Simulation summary

DFT-r2SCAN gives orthorhombic MnNiRh3 intermetallic [Pnma] a Mn 3d orbital occupancy per atom of 5.5, a normalized first moment of the occupied Mn 3d projected density of states about EF of -2.89 eV, a Ni 3d orbital occupancy per atom of 8.7, a normalized first moment of the occupied Ni 3d projected density of states about EF of -1.97 eV, a Rh 4d orbital occupancy per atom of 8.3 and a normalized first moment of the occupied Rh 4d projected density of states about EF of -2.89 eV.
DFT-r2SCAN gives orthorhombic La2RhAuCd4 intermetallic [Amm2] an Au 5d orbital occupancy per atom of 9.6, a normalized first moment of the occupied Au 5d projected density of states about EF of -5.19 eV, a Cd 4d orbital occupancy per atom of 9.9 and a normalized first moment of the occupied Cd 4d projected density of states about EF of -8.99 eV.
DFT-r2SCAN gives Cd2OSe [Cmc21] a Cd 4d orbital occupancy per atom of 9.9, a normalized first moment of the occupied Cd 4d projected density of states about EF of -7.93 eV, an O 2p orbital occupancy per atom of 5.3, a normalized first moment of the occupied O 2p projected density of states about EF of -2.91 eV, a Se 4p orbital occupancy per atom of 5.2 and a normalized first moment of the occupied Se 4p projected density of states about EF of -2.21 eV.
DFT-r2SCAN gives VMn3Ga2C2 [P3m1] a V 3d orbital occupancy per atom of 3.9, a normalized first moment of the occupied V 3d projected density of states about EF of -2.63 eV, a Mn 3d orbital occupancy per atom of 5.6, a normalized first moment of the occupied Mn 3d projected density of states about EF of -3.02 eV, a Ga 4s orbital occupancy per atom of 1.2 and a normalized first moment of the occupied Ga 4s projected density of states about EF of -6.79 eV.
r2SCAN+rVV10 gives monoclinic C8H8N2O4S2 [P21/c] a C 2p orbital occupancy per atom of 2.3, a band center ε_2p − E_VBM of occupied C states of -6.13 eV, a H 1s orbital occupancy per atom of 0.6, a band center ε_1s − E_VBM of occupied H states of -5.62 eV, an O 2p orbital occupancy per atom of 4.4 and a band center ε_2p − E_VBM of occupied O states of -4.47 eV.
DFT-r2SCAN predicts that Y2Co3CuGe4 [P-4m2] has an Y 4d orbital occupancy per atom of 2.2, a normalized first moment of the occupied Y 4d projected density of states about EF of -2.73 eV, a Co 3d orbital occupancy per atom of 8.0, a normalized first moment of the occupied Co 3d projected density of states about EF of -1.72 eV, a Cu 3d orbital occupancy per atom of 9.7 and a normalized first moment of the occupied Cu 3d projected density of states about EF of -3.52 eV.
DFT-r2SCAN predicts that hexagonal Y10Si3Sb3 [P-62m] has a Sb 5p orbital occupancy per atom of 3.7 and a normalized first moment of the occupied Sb 5p projected density of states about EF of -3.34 eV.
r2SCAN+rVV10 predicts that monoclinic C5H8O5Zn [P21/c] has a Zn 3d orbital occupancy per atom of 10, a band center ε_3d − E_VBM of occupied Zn states of -3.97 eV, a H 1s orbital occupancy per atom of 0.7, a band center ε_1s − E_VBM of occupied H states of -5.34 eV, a C 2p orbital occupancy per atom of 2.6 and a band center ε_2p − E_VBM of occupied C states of -4.53 eV.
r2SCAN+rVV10 gives NaBiCl4 [C2/c] a Bi 6s orbital occupancy per atom of 2.0, a band center ε_6s − E_VBM of occupied Bi states of -8.67 eV, a Bi 6p orbital occupancy per atom of 1.8, a Cl 3p orbital occupancy per atom of 5.5 and a band center ε_3p − E_VBM of occupied Cl states of -1.52 eV.
r2SCAN+rVV10 gives monoclinic C16H13ClN2O3 [Cc] a C 2p orbital occupancy per atom of 2.7, a band center ε_2p − E_VBM of occupied C states of -4.98 eV, a H 1s orbital occupancy per atom of 0.6, a band center ε_1s − E_VBM of occupied H states of -6.33 eV, an O 2p orbital occupancy per atom of 4.6 and a band center ε_2p − E_VBM of occupied O states of -4.31 eV.
DFT-r2SCAN predicts that tetragonal Au7GeBi2 [P-4m2] has a Bi 6s orbital occupancy per atom of 2.0, a normalized first moment of the occupied Bi 6s projected density of states about EF of -11.12 eV, a Bi 6p orbital occupancy per atom of 3.1 and a normalized first moment of the occupied Bi 6p projected density of states about EF of -3.46 eV.
DFT-r2SCAN gives hexagonal silver cadmium zirconium fluoride (AgCd3Zr3F20) [P63/m] a F 2p orbital occupancy per atom of 5.6 and a band center ε_2p − E_VBM of occupied F states of -2.72 eV.